amorphous SiO2 with 4.1 OH per nm², band of the antisymmetric C-H stretch of CH3 bonded to N (mixed with the symmetric C-H stretch of CH3 bonded to C; the lower in wavenumber of 2 such; one mode per cell) at the reacting site after the step O-H* + (O)2Hf(NEtMe)2* → (O)3Hf(NEtMe)* + HNEtMe (earlier: Hf(NEtMe)4 binds at O-H and loses NEtMe as HNEtMe, then the grafted group loses NEtMe as HNEtMe to another O-H), 1.5 nm² cell
functional: DFT (PBEsol)
remark: one small patch, and a learned potential made the glass; the product may have lower forms
mean length of the stretching bonds: 1.108 Å